{"formula": "polar orthorhombic (Pca21) Hf0.5Zr0.5O2 with N on 6.25% of the anion sites and compensating vacancies on 3.12% of the O sites", "case": "stress-free, one quasi-random Hf16Zr16O58N4 cell, single domain, axis 1 the long one and 3 along the polarization as counted from fluorite", "xc": "LDA", "remark": "not checked against measurements; the polar phase is strongly distorted; functionals disagree widely", "piezoelectric constant e33 [C/m2]": 2.02}
{"formula": "wurtzite GaN with Sc on 41.7% of the cation sites", "case": "(0001) film at -3% biaxial strain, one quasi-random Ga28Sc20N48 cell, single domain", "xc": "r2SCAN+rVV10", "remark": "not checked against measurements", "piezoelectric constant e33 [C/m2]": 0.92, "piezoelectric constant e31 [C/m2]": -0.65, "piezoelectric constant e15 [C/m2]": -0.45, "piezoelectric modulus e31,f of a laterally clamped film [C/m2]": -1.09}
{"formula": "polar orthorhombic (Pca21) HfO2 with Co on 3.12% of the cation sites and compensating vacancies on 1.56% of the O sites", "case": "stress-free, one quasi-random Hf31CoO63 cell, single domain, axis 1 the long one and 3 along the polarization as counted from fluorite", "xc": "r²SCAN", "remark": "not checked against measurements", "piezoelectric constant e33 [C/m2]": -1.18, "piezoelectric constant e31 [C/m2]": -1.74, "piezoelectric constant e32 [C/m2]": -1.46, "piezoelectric constant e15 [C/m2]": -0.29, "piezoelectric constant e24 [C/m2]": 0.58}
{"formula": "Ca and Si co-doped wurtzite AlN (8.33% and 8.33% of cation sites, respectively)", "case": "(0001) film at -2% biaxial strain, one quasi-random Al40Ca4Si4N48 cell, single domain", "xc": "r2SCAN+rVV10", "remark": "not checked against measurements", "piezoelectric constant e33 [C/m2]": 1.13, "piezoelectric constant e31 [C/m2]": -0.62, "piezoelectric constant e15 [C/m2]": -0.53, "piezoelectric modulus e31,f of a laterally clamped film [C/m2]": -0.96}
{"formula": "boron-doped Hf0.5Zr0.5O2 in the polar Pca2_1 phase, B on 12.5% of cation sites with compensating V_O on 3.12% of O sites", "case": "stress-free, one quasi-random Hf14Zr14B4O62 cell, single domain, axis 1 the long one and 3 along the polarization as counted from fluorite", "xc": "r²SCAN", "remark": "not checked against measurements", "piezoelectric constant e33 [C/m2]": -0.96, "piezoelectric constant e31 [C/m2]": -1.47, "piezoelectric constant e32 [C/m2]": -0.76, "piezoelectric constant e15 [C/m2]": -0.24, "piezoelectric constant e24 [C/m2]": 0.28}
{"formula": "Zn and Zr co-doped wurtzite GaN (8.33% and 8.33% of cation sites, respectively)", "case": "stress-free, one quasi-random Ga40Zn4Zr4N48 cell, single domain", "xc": "r²SCAN", "remark": "not checked against measurements", "piezoelectric constant e33 [C/m2]": 1.12, "piezoelectric constant e31 [C/m2]": -0.48, "piezoelectric constant e15 [C/m2]": -0.27, "piezoelectric modulus e31,f of a laterally clamped film [C/m2]": -0.83}
{"formula": "polar orthorhombic (space group No. 29) HfO2 co-substituted with Gd (12.5% of cation sites) and Ti (6.25% of cation sites) plus compensating O-site vacancies (3.12% of O sites)", "case": "stress-free, one quasi-random Hf26Gd4Ti2O62 cell, single domain, axis 1 the long one and 3 along the polarization as counted from fluorite", "xc": "LDA", "remark": "not checked against measurements; the polar phase is strongly distorted", "piezoelectric constant e33 [C/m2]": -0.69, "piezoelectric constant e31 [C/m2]": -0.37, "piezoelectric constant e32 [C/m2]": -0.53, "piezoelectric constant e15 [C/m2]": 0.11, "piezoelectric constant e24 [C/m2]": 0.75}
{"formula": "strontium-doped ZrO2 in the polar Pca2_1 phase, Sr on 6.25% of cation sites with compensating V_O on 3.12% of O sites", "case": "(111) film at 0% biaxial strain, one quasi-random Zr30Sr2O62 cell, single domain, axis 1 the long one and 3 along the polarization as counted from fluorite", "xc": "LDA", "remark": "not checked against measurements", "piezoelectric constant e33 [C/m2]": -1.72, "piezoelectric constant e31 [C/m2]": -0.68, "piezoelectric constant e32 [C/m2]": -1.95, "piezoelectric constant e15 [C/m2]": -0.14, "piezoelectric constant e24 [C/m2]": 0.64}
{"formula": "wurtzite AlN with B on 16.7% of the cation sites, with the dopants filling whole columns along c", "case": "stress-free, Al40B8N48 cell, single domain", "xc": "LDA", "remark": "not checked against measurements", "piezoelectric constant e33 [C/m2]": 1.68, "piezoelectric constant e31 [C/m2]": -0.63, "piezoelectric constant e15 [C/m2]": -0.27, "piezoelectric modulus e31,f of a laterally clamped film [C/m2]": -1.19}
{"formula": "gadolinium-doped Hf0.5Zr0.5O2 in the polar Pca2_1 phase, Gd on 12.5% of cation sites with compensating V_O on 3.12% of O sites", "case": "(111) film at +2% biaxial strain, one quasi-random Hf14Zr14Gd4O62 cell, single domain, axis 1 the long one and 3 along the polarization as counted from fluorite", "xc": "r2SCAN+rVV10", "remark": "not checked against measurements; the polar phase is strongly distorted; functionals disagree widely", "piezoelectric constant e33 [C/m2]": -0.45}
{"formula": "Lu-doped wurtzite AlN with Lu on 16.7% of cation sites", "case": "(0001) film at -2% biaxial strain, one quasi-random Al40Lu8N48 cell, single domain", "xc": "LDA", "remark": "not checked against measurements", "piezoelectric constant e33 [C/m2]": 1.47, "piezoelectric constant e31 [C/m2]": -0.78, "piezoelectric constant e15 [C/m2]": -0.50, "piezoelectric modulus e31,f of a laterally clamped film [C/m2]": -1.38}
{"formula": "Gd-doped wurtzite AlN with Gd on 4.17% of cation sites", "case": "stress-free, one quasi-random Al46Gd2N48 cell, single domain", "xc": "PBEsol", "remark": "not checked against measurements", "piezoelectric constant e33 [C/m2]": 1.62, "piezoelectric constant e31 [C/m2]": -0.64, "piezoelectric constant e15 [C/m2]": -0.37, "piezoelectric modulus e31,f of a laterally clamped film [C/m2]": -1.19}